1. triclinic HfZrO4(001) [baddeleyite (001)] with a Nb3Si(100) overlayer: r²SCAN+rVV10 smallest cross-interface atomic separation 2.08 angstrom, interface dipole -0.323 eV
2. P63/mmc Pt2B(0001) on F-43m AlSb(111)B: r²SCAN+rVV10 smallest cross-interface atomic separation 2.40 angstrom, interface dipole 0.422 eV
3. R-3c AlF3(0001) on P63/mmc WS2(0001): r²SCAN+rVV10 smallest cross-interface atomic separation 2.93 angstrom, interface dipole -0.0602 eV
4. Si(100) with a CuAl2(101) overlayer: r²SCAN+rVV10 smallest cross-interface atomic separation 2.27 angstrom, interface dipole -0.0866 eV
5. Cu2O(110) with a NaBr(100) overlayer, fit 2: r²SCAN+rVV10 smallest cross-interface atomic separation 2.33 angstrom, interface dipole -0.751 eV
6. AlGaN2(100) [wurtzite (11-20)] with a Pd3B(001) overlayer, fit 3: r²SCAN+rVV10 smallest cross-interface atomic separation 1.41 angstrom, interface dipole 0.272 eV
7. BeS(100) with an Au(111) overlayer, fit 2: r²SCAN+rVV10 smallest cross-interface atomic separation 2.38 angstrom, interface dipole 0.120 eV
8. Fm-3m Au(111) on P42/nmc HfO2(001): r²SCAN+rVV10 smallest cross-interface atomic separation 2.36 angstrom, interface dipole 0.157 eV
9. Ge(110) with a LaPb3(110) overlayer, fit 2: r²SCAN+rVV10 smallest cross-interface atomic separation 2.75 angstrom, interface dipole -0.687 eV
10. GaSb(110) with a WC(10-10) overlayer, fit 2: r²SCAN+rVV10 smallest cross-interface atomic separation 2.00 angstrom, interface dipole 1.52 eV
11. rhombohedral Al2O3(01-12) with a bcc W(100) overlayer, fit 2: r²SCAN+rVV10 smallest cross-interface atomic separation 2.14 angstrom, interface dipole 0.952 eV
12. c-BN(100) with a TiSi2(010) [Cmcm] overlayer, fit 2: r²SCAN+rVV10 smallest cross-interface atomic separation 1.96 angstrom, interface dipole -0.910 eV